First-principles data

Task: estimate the HISS result for Si_Ga near the Al2O3/In0.5Ga0.5As(001) heterointerface on the cation-terminated face (3.7 Å into the In0.5Ga0.5As from interface 1, the upper cation-terminated (001) face of In0.5Ga0.5As against Al2O3) (remark: one site in one model; shallow levels aren't counted).
Answer: stable charge state for EF from EV to EC in In0.5Ga0.5As 1 e

Task: estimate the PBEsol on rescaled r²SCAN geometries result for a free-standing (112) nanofilm (thickness 0.66 nm) of Nb1 P1 [I4_1md, #109] (6 atomic layers, unlike faces with the top one Nb-terminated, with 3.4 Cl atoms/nm² adsorbed in an ordered layer on the top face) (remark: functionals differ widely on its moments).
Answer: maximum atomic magnetic moment 0.00 μB

Task: estimate the RPBE//rev-vdW-DF2 result for the reaction Rh(cod)(Cp)* → Rh(cod)* + (Cp)* on Rh(111) precovered with 7.6 CO per nm² (1.57 nm² cell, cod: 1,5-cyclooctadiene) (remark: the path may rise further; only an estimate, as no saddle converged; the reactant is unbound in this method, so this means little).
Answer: barrier height from the adsorbed reactant to the transition state 0.43 eV

Q: What does r²SCAN-D4//ωB97X-D3(BJ) give for the reactant complex of the gas-phase abstraction Ru(CH2CHCHCH2)(PhEt) + O → Ru(cyclo[C(CHCH3)CHCHCHCHCH])(CH2CHCHCH2) + OH (triplet; PhEt: ethylbenzene) (remark: not checked against measurements)?
A: The relative enthalpy ΔH at 298 K (isolated reactants taken as zero) is -252.4 kJ mol⁻¹.